Computed values

When a surface O atom (bonded to 3 Mo, and to W of the adsorbate; 0.1 Å above the adsorbate-free surface's top heavy atom) beside intact adsorbed WF6 on p(2×1)-O/Mo(110) (0.5 ML, threefold hollow) (coverage 0.89 per nm²) is calculated with r2SCAN+rVV10, the shortest O–Mo bond length is 2.12 Å, the length of the longest oxygen–molybdenum bond is 2.21 Å and the r(O_surf–W_ads) is 1.97 Å.